DFT results

Crystal, Functional, Remark, Result
Fddd TiGe2(010) on R-3c Ga2O3(0001), r2SCAN+rVV10 with HSE06 band edges, this method failed a lab check: a barrier's change between two metals on one substrate, Ec − EF at the interface 0.989 eV; EF − Ev at the interface 3.65 eV
Cu (111) coating on CaO (001), r2SCAN+rVV10 with HSE06 band edges, -, Ec − EF at the interface 2.82 eV
I4/mmm TiAl3(101) on R-3 CaMgC2O6(10-14), r2SCAN+rVV10 with HSE06 band edges, this method failed a lab check: a barrier's change between two metals on one substrate, Ec − EF at the interface 2.37 eV; EF − Ev at the interface 4.83 eV
I41/amd WB(001) on Pbam Bi2Al4O9(010), r2SCAN+rVV10 with HSE06 band edges, this method failed a lab check: a barrier's change between two metals on one substrate, Ec − EF at the interface 1.25 eV; EF − Ev at the interface 2.61 eV
Fm-3m NbN(100) on Pmn21 Cu2ZnSiS4(110), r2SCAN+rVV10 with HSE06 band edges, this method failed a lab check: a barrier's change between two metals on one substrate, Ec − EF at the interface 1.10 eV; EF − Ev at the interface 1.60 eV
P-6m2 WC (10-10)/Pm-3m SrTiO3 (110) interface, r2SCAN+rVV10 with HSE06 band edges, this method failed a lab check: a barrier's change between two metals on one substrate, Ec − EF at the interface 0.120 eV; EF − Ev at the interface 3.22 eV
Cmcm ZrSi2(010) on P4/mmm TlAlF4(001), r2SCAN+rVV10 with HSE06 band edges, this method failed a lab check: a barrier's change between two metals on one substrate, Ec − EF at the interface 0.701 eV; EF − Ev at the interface 4.56 eV
"Im-3m V (100)/P21/c As2Se3 (010) interface, coincidence cell 2", r2SCAN+rVV10 with HSE06 band edges, this method failed a lab check: a barrier's change between two metals on one substrate, Ec − EF at the interface 1.14 eV; EF − Ev at the interface 0.821 eV